DFT results

KNaLiSb (R3m)
functional: PBEsol
bulk modulus: 14 GPa

Zr6NiInGa (P-6)
functional: r2SCAN
density: 7.020 g/cm³
mean distance to the nearest neighbour: 2.782 Å
lattice constant a: 7.958 Å
lattice constant c: 3.410 Å
mean distance from In to its 11 nearest neighbours: 3.118 Å
mean distance from Ga to its 11 nearest neighbours: 3.021 Å